First-principles data

[PBEsol+DMFT] CrCo8 [I4/mmm, tetragonal], +2.4% uniaxial strain along [100]: largest local d moment surviving at long times in the paramagnet = 0.510 μB, instantaneous d-shell moment (maximum over sites) = 2.127 μB, ratio of the quasiparticle effective mass to the band mass = 1.863